Computed values

Sc-Rh-Pt-Pd compound ScRhPtPd (Pmmm, #47) by PBEsol (remark: without LO-TO splitting) => highest-frequency Γ mode without LO–TO splitting 240 cm⁻¹
BaSrBiInS5 (Cmc21) by PBEsol => static dielectric constant ε$_{0}$ 21.7
ordered CdS$_{0.75}$Se$_{0.25}$ (I4/mmm, #139), under uniaxial strain of +1% in the [100] direction by MACE-MPA-0 (machine-learned potential) (remark: without LO-TO splitting) => highest-frequency Γ mode without LO–TO splitting 235 cm⁻¹
Ta2NbIrNi2 (I4mm) by PBEsol => polycrystalline longitudinal sound velocity 4.840 km/s, shear sound speed (polycrystalline) 2.298 km/s, θ$_{D}$ from the mean sound velocity 315.7 K
Ga$_{2}$At$_{3}$ (I4$_{1}$/amd, #141), (110)-plane biaxial strain: -0.75% by r2SCAN => average volume per atom 37.6 A^3/atom
BaCuGa (P-6m2) by PBEsol => electronic density of states near the Fermi level (within about 0.2 eV) 0.869 states/eV per atom, average band velocity magnitude at E$_{F}$ 3.825 10⁵ m/s, Drude plasma energy ħω_p averaged over directions 4.471 eV, intraband plasma frequency ω$_{p}$ (E ∥ ab) 4.529 eV, intraband plasma frequency ω$_{p}$ (E ∥ c) 4.355 eV, ρ × λ (directional average) 13.92 10⁻¹⁶ Ω m²
Hf-Ir-Cu-In compound HfIrCuIn (F$\bar{4}$3m, #216) by rSCAN => electronic density of states near the Fermi level (within about 0.2 eV) 0.559 states/eV per atom, average band velocity magnitude at E$_{F}$ 4.718 10⁵ m/s
MgAgInTe3 (Cm) by PET-OMat-S (machine-learned potential) => Voigt–Reuss–Hill shear modulus 9.92 GPa, modulus of elasticity (Hill average) 27.07 GPa, Hill-averaged Poisson ratio 0.365, polycrystalline longitudinal sound velocity 3.058 km/s, shear sound speed (polycrystalline) 1.410 km/s, θ$_{D}$ from the mean sound velocity 144.7 K
epsilon-dititanium nitride (P4$_{2}$/mnm, #136), under uniaxial strain of -0.75% in the [110] direction by PET-OMat-S (machine-learned potential) => E$_{strained}$ − E$_{unstrained}$ 0.776 meV/atom, uniaxial stress (tension positive) -2.786 GPa
Ti-Pt-Pd-Ga compound Ti$_{2}$PtPdGa$_{2}$ (P$\bar{6}$m2, #187), at 12 GPa by PET-MAD-S 1.6 (machine-learned potential) => lowest zone-centre optic mode frequency (negative when imaginary) 74.37 cm⁻¹
GaAlNP (R3m, #160) by PET-OMAD-S (machine-learned potential) => K$_{0}$ 111 GPa
BaCaCu2Ga2 (P-3m1) by PET-OMAD-S (machine-learned potential) (remark: without LO-TO splitting) => highest-frequency Γ mode without LO–TO splitting 234 cm⁻¹
ordered K$_{0.5}$Rb$_{0.5}$Au (P4/mmm, #123) by PET-OMAD-S (machine-learned potential) => average volume per atom 31.1 A^3/atom
potassium indium bromide (KIn$_{3}$Br$_{4}$) (Cmmm, #65) by MACE-MPA-0 (machine-learned potential) (remark: without LO-TO splitting) => highest-frequency Γ mode without LO–TO splitting 104 cm⁻¹
AgNaCu2Se2 (P-3m1) by PBEsol => lowest zone-centre optic mode frequency (negative when imaginary) 52.77 cm⁻¹
magnesium cadmium zinc oxide (MgCdZnO$_{3}$) (P3m1, #156), (0001)-plane biaxial strain: -1.5% by PBEsol => average volume per atom 13.0 A^3/atom
tantalum monohydride (Cccm, #66) by LDA => electronic density of states near the Fermi level (within about 0.2 eV) 0.232 states/eV per atom, average band velocity magnitude at E$_{F}$ 6.840 10⁵ m/s
NbPt (Amm2), +0.5% uniaxial strain along [001] by r2SCAN => a 4.666 angstrom, b-axis lattice constant 8.313 angstrom, unit-cell parameter c 5.143 angstrom, ρ$_{calc}$ 14.38 g/cm³, mean NN distance 2.719 angstrom, shortest Nb–neighbor distance in the first coordination shell 2.689 angstrom
cadmium manganese chloride (Cd$_{2}$MnCl$_{6}$) (P$\bar{3}$1m, #162) by rVV10 => average electron effective mass 0.49 m_e
ordered Zr$_{0.5}$Hf$_{0.5}$Zn$_{2}$ (F$\bar{4}$3m, #216) by MACE-MPA-0 (machine-learned potential) => Voigt–Reuss–Hill shear modulus 54.13 GPa, modulus of elasticity (Hill average) 137.8 GPa, single-crystal elastic constant C11 177.8 GPa, single-crystal elastic constant C12 62.81 GPa, single-crystal elastic constant C44 51.99 GPa, Hill-averaged Poisson ratio 0.273
Cr-Rh compound CrRh$_{3}$ (P6$_{3}$/mmc, #194) by PBEsol => theoretical band gap 0.00 eV
MoSTe (Cm, #8) by HSE06+D3(BJ) => theoretical lowest direct bandgap 1.727 eV
Hf-Ni-Zn compound Hf$_{4}$NiZn (Cmmm, #65), using the Hf$_{4}$PdZn cell parameters by r2SCAN (remark: without LO-TO splitting) => highest-frequency Γ mode without LO–TO splitting 171 cm⁻¹
Ta5Mo (P4/mmm) by PBEsol+DMFT => maximum PM-phase persistent d-shell moment 0.102 μB, maximum equal-time d-shell moment 1.717 μB, ratio of the quasiparticle effective mass to the band mass 1.020